CHOH adsorbed on Si/Ti-terminated C54-TiSi2(131) (axes a < b < c)
functional: rev-vdW-DF2
Bader charge on the adsorbate (net): -1.19 e
adsorption-induced work function shift Δφ for a surface area of 1.11 nm² per adsorbate: -0.30 eV
largest harmonic frequency of the adsorbed species: 3567 cm-1

second transition state in the aqueous cleavage of the Si-H bond of Si(GeH3)3-H (a cluster model of SiGe) by water (helped by NH3), 3 further explicit waters, etchant at 1 mol/L, associative path; at this point: Si-H breaks and H transfer
functional: B3LYP-D4/C-PCM
Si–H distance to the leaving group: 1.943 angstrom
magnitude of the unstable-mode frequency: 1143 cm-1

GaN, P–P defect pair (P_N–P_N), charge +1, spin 1/2, about Cs symmetry, nucleus: Ga with 2 N at 1.87 Å and 2 P at 2.23 Å, 2.23 Å from the atom with the most spin
functional: PBEsol on HSE06 geometries
remark: this charge is never the stable one
spin density integrated over the atom's Voronoi cell: 0.045 electrons

aqueous-phase oxidation of In(OH)₂(H₂O)-PH₂ (a model cluster for InP) with H₂O₂ at the In-P bond, 1 further explicit water, etchant at 1 mol/L, multistep oxidation
functional: r2SCAN-D4/SMD//B3LYP-D4
remark: this method missed its lab check; the metal has fewer neighbors than in many solids, so may react far more easily than its film; the metal may hold too few waters; ωB97M-V's barriers on metals are below measured ones
activation free energy at 25 °C (largest rise from the reactants or any earlier minimum): 73.7 kJ mol⁻¹
per-bond log10 TST rate (rate in s⁻¹) for 1 M etchant at T = 25 °C: -0.1

N₃Ta₄ in I4/mmm, interstitial Ga, vacancy-ordered rock-salt structure
functional: DFT-r2SCAN
remark: not checked against measurements; the ideal crystal is unstable in this method
Ga defect formation energy (reference: elemental bulk Ga): 4.64 eV

bare MgO(100), ordered monolayer of the amine C4H11N (R-NH2 → RNH2*, R = butyl), 3.79 molecules per nm², 1 per cell
functional: r2SCAN+rVV10 on rev-vdW-DF2 geometries
remark: this kind of calculation missed its lab check; such changes were mostly too negative
ΔΦ (vacuum level shift, no band bending): -1.59 eV

a Si dangling bond (backed by two Si and one O) near the interface of HfSiO4 on Si(001), 0.6 Å into the Si from interface 2, the lower (001) face of Si against HfSiO4, total charge 0, reaction: Si-F + H2O → Si-OH + HF
functional: RPBE + transition-state theory with a kT/h prefactor
remark: one path at one site in one model; not checked against measurements
common logarithm of the forward rate coefficient in s⁻¹, with zero-point correction, at 125 °C: -7.5
common logarithm of the forward rate coefficient in s⁻¹, with zero-point correction, at 400 °C: 1.1
zero-point-corrected log10 of the reverse reaction rate in s⁻¹ at 125 °C: 1.5
zero-point-corrected log10 of the reverse reaction rate in s⁻¹ at 400 °C: 6.4

InGaZnO4 in P2/m, W on In's site, Ga and Zn ordered in rows, charge +2, spin 1/2, on the In site with 6 O at a mean 2.19 Å, about Ci symmetry, nucleus: W with 6 O at 1.92 to 2.04 Å, part of the defect and with the most spin
functional: PBEsol on HSE06 geometries
remark: sensitive to the k-mesh
spin density integrated over the atom's Voronoi cell: 0.648 electrons

N₄Si₃, N PKA, β-Si3N4 structure, on a threefold axis, bonded to 3 Si, 182-atom cell at 0 K, kicked about 3° off the line of one of its bonds, towards that neighbour, 3° from pointing at a bonded neighbour, 87° from the c axis, on a line that passes 0.1 Å from the Si atom 1.7 Å ahead, one trajectory after a recoil of 51.4 eV
functional: r2SCAN molecular dynamics
remark: may depend on what counts as a vacant site
number of surviving N vacancies: 0.00
number of surviving Si vacancies: 0.00

the product complex of the gas-phase abstraction Ga(C2H5)3 + O → Ga(CH3CH)(C2H5)2 + OH, triplet
functional: r2SCAN-D4//ωB97X-D3(BJ)
remark: not checked against measurements
enthalpy relative to the separated reactants at 298 K: -261.9 kJ mol⁻¹

reaction N2H4* → 2 NH2* on Ru(10-15) precovered with 1.8 PhEt per nm², 1.69 nm² cell, PhEt: ethylbenzene
functional: harmonic transition-state theory on optB88-vdW//rev-vdW-DF2
remark: the same calculation in rev-vdW-DF2 missed its lab check on clean surfaces' barriers
log10(k_f/s⁻¹) at 200 °C: 10.8
log10(k_f/s⁻¹) at 300 °C: 11.2
log10(k_f/s⁻¹) at 400 °C: 11.6
log10 of the reverse reaction rate per site in s⁻¹ at unit coverages and 300 °C: -12.9

rhombohedral AlLaO₃, Au incorporated on the La sublattice
functional: DFT-HSE06
closest gold–oxygen distance, charge state +1: 2.02 angstrom
off-centre displacement of the Au atom at charge +1: 0.87 angstrom
closest gold–oxygen distance, charge state 0: 2.04 angstrom
off-centre displacement of the Au atom at charge 0: 0.76 angstrom
closest gold–oxygen distance, charge state -2: 2.53 angstrom
off-centre displacement of the Au atom at charge -2: 0.03 angstrom

bare monoclinic ZrO2(-111), F atom (in F3S; bonded to S) of reacted SF4 (split into F3S (on O and Zr) and F (on Zr)), coverage 0.75 per nm²
functional: r2SCAN ΔSCF on r2SCAN+rVV10 geometries
remark: not checked against measurements; other products may be lower
F 1s core-level shift vs. the mean of the 4 F atoms bonded to S in gas-phase SF₄: -1.24 eV
ΔE_IS(F 1s) relative to F bonded to S in gaseous SF₄, averaged over 4 such F atoms: 0.52 eV
ΔBE_final(F 1s) vs. F bonded to S in gas-phase SF₄, averaged over 4 atoms of this kind: -1.76 eV

bimolecular gas-phase exchange IrH(CO)₄ + Zn(C₂H₅)₂ → Ir(C₂H₅)(CO)₄ + ZnH(C₂H₅)
functional: ωB97M-V on a saddle from the learned potential OrbMol-v2
remark: not checked against measurements; DFT didn't confirm this saddle
singlet transition-state energy without ZPE relative to the free reactants: 243.6 kJ mol⁻¹

silicon (100) surface, initially bare with p(2×2) buckled dimers, with 3.4 × 10¹⁴ S atoms/cm² adsorbed, 1.18 nm² cell
functional: r2SCAN+rVV10
remark: a rebuilt layer, which a real surface needn't reach
broken back-bond count per simulation cell: 2

luzonite AlAs₄Ga₃ in P-43m, W incorporated on the Ga sublattice, an ordered alloy
functional: DFT-r2SCAN
closest tungsten–arsenic distance, charge state +1: 2.47 angstrom
off-centre displacement of the W atom at charge +1: 0.01 angstrom
closest tungsten–arsenic distance, charge state -1: 2.44 angstrom
off-centre displacement of the W atom at charge -1: 0.00 angstrom